DFT results

Compound & Symmetry & System & Theory & Remark & Result \\
\hline
CsAs$_{2}$Te$_{4}$ & P$\bar{1}$ & (20$\bar{1}$) facet & r²SCAN+rVV10 & perhaps lowered by a distortion & surface energy 0.25 J/m2 \\
RhGeTe & Pbca & - & r²SCAN+rVV10 & - & energy of formation -0.54 eV/atom \\
RbAlF$_{4}$ & Pmmn & - & r2SCAN meta-GGA & - & density 3.82 g/cm³; energy above competing phases -20 meV/atom; cohesive energy 4.96 eV/atom \\
KNb4O5F & P4/mmm & - & r2SCAN meta-GGA & - & shear modulus 96 GPa; Young's modulus 241 GPa \\